Calculated properties

* PBr3 in P63, +0.5% biaxial strain in the (0001) plane: PBE0 calculated lowest direct bandgap 4.779 eV